| crystal | case | functional | remark | 0 K thermochemical limit for the reaction [eV] |
|---|---|---|---|---|
| gas-phase ion-pair formation e⁻ + Hf(MeCp)(NMe2)3 → Hf(NMe2)3⁺ + MeCp⁻ + e⁻ | - | PBE0-D3(BJ)//ωB97X-D3(BJ) | not checked against measurements | 7.85 |
| gas-phase dissociative ionization e⁻ + i-C3F7CN → CF3CF(CF2)CN⁺ + F + 2 e⁻ | parent molecule: heptafluoroisobutyronitrile | ωB97M-V//ωB97X-D3(BJ) | - | 14.44 |